{"compound": "orthorhombic ordered Cd0.5Zn0.5Te", "space_group": "Pmm2", "method": "LDA", "average volume per atom [Å³ per atom]": 30.3}
{"compound": "monoclinic FrCs2I3F6", "space_group": "C2/m", "method": "r²SCAN+D4", "remark": "doubtful: it includes the strain energy of another functional's geometry", "ΔHf [eV per atom]": -2.08}
{"compound": "tetragonal ordered In0.5Al0.25Ga0.25Se", "space_group": "I-42m", "method": "rSCAN", "remark": "doubtful: it includes the strain energy of another functional's geometry", "ΔHf [eV per atom]": -0.69}
{"compound": "K2VCl3F", "space_group": "Immm", "method": "PBEsol", "remark": "not the ground state; without LO-TO splitting", "top zone-centre optical mode [cm^-1]": 403}
{"compound": "orthorhombic BaMgAl3", "space_group": "F222", "method": "HSEsol", "average volume per atom [Å³ per atom]": 24.5}
{"compound": "orthorhombic Mg2PdO4", "space_group": "Cmmm", "method": "vdW-DF3-opt1", "harmonic mean of the directional hole effective masses [m_0]": 1.901}
{"compound": "tetragonal AgAuIn2S4", "space_group": "I-4", "method": "HSE06", "calculated Eg [eV]": 0.91}
{"compound": "tetragonal La2Zn2PSbO2", "space_group": "P4mm", "system": "uniaxial [100] strain of +3%, laterally clamped", "method": "GAM", "remark": "without LO-TO splitting", "top zone-centre optical mode [cm^-1]": 374}
{"compound": "trigonal HfMoS3Te", "space_group": "P3m1", "system": "biaxially strained by +1.6% in the (0001) plane, cell otherwise fixed", "method": "HSEsol", "electronic DOS in a window of about ±0.2 eV centered on the Fermi energy [states/eV per atom]": 0.239}
{"compound": "Cr7Al2", "space_group": "P-3m1", "method": "PBEsol", "average volume per atom [Å³ per atom]": 11.8}
{"compound": "CaZn3O4", "space_group": "Pm-3m", "method": "rigid-ion Morse (force field)", "remark": "doubtful: the cell and its end members may not have kept one structure", "ΔE_mix vs. Fm-3m CaO and Fm-3m ZnO [meV per atom]": 189.8}
{"compound": "Ti2V2Pt", "space_group": "I4/mmm", "method": "GAM", "average volume per atom [Å³ per atom]": 15.1}